Computed values

r2SCAN+U run on Ti6O11 (C2/m, No. 12) (remark: the magnetic order is undecided) finished: net spin moment = 0.1 μB/atom
r²SCAN run on CsCuF3 (Cmcm, No. 63) (remark: the magnetic order is undecided) finished: net spin moment = 0.2 μB/atom
r²SCAN run on Mn4Pd5Sn4 (P-4m2) finished: net spin moment = 1.3 μB/atom
GGA-PBE run on PbMgF6 (R-3, No. 148) finished: net spin moment = 0.0 μB/atom
r²SCAN run on Rb2Au3 (Immm, No. 71) finished: net spin moment = 0.0 μB/atom
r²SCAN run on Na4WO5 (I4, No. 79) finished: net spin moment = 0.0 μB/atom
r2SCAN+U run on Cs4Mn3Cl12 (Im-3m, No. 229) finished: net spin moment = 0.7 μB/atom
GGA-PBE run on YCu3O4 (Pm-3n, No. 223) finished: net spin moment = 0.0 μB/atom
r²SCAN run on ordered PtHg0.5Zn0.5 (P4/mmm, No. 123) finished: net spin moment = 0.0 μB/atom
r²SCAN run on NaLi2PO4 (Cmc21) finished: net spin moment = 0.0 μB/atom
r2SCAN+rVV10 run on (H3O)Mg(SO3F)3 (R3, No. 146) finished: net spin moment = 0.0 μB/atom
r²SCAN run on Ba2HfWO6 (Fm-3m, No. 225) finished: net spin moment = 0.0 μB/atom
r²SCAN run on Be7C2N2 (Fd-3m, No. 227) finished: net spin moment = 0.0 μB/atom
r2SCANh run on NaLaS2 (I41/amd, No. 141) finished: net spin moment = 0.0 μB/atom
r²SCAN run on CuCr2O4 (I41/amd, No. 141) finished: net spin moment = 0.0 μB/atom; vs expt.: saturation moment per atom = 0.071 μB (tetragonally distorted normal spinel)
r²SCAN run on Rb2BaC4 (P-3m1, No. 164) finished: net spin moment = 0.0 μB/atom